DFT results

When a lanthanum-for-barium substitution in BaNiO2 (Cmcm) (in the growth that favours it most) is calculated with r2SCAN with HSE06 band edges (remark: further charges may be stable), the ΔH_f (E_F = E_VBM + E_g/2) is 1.02 eV.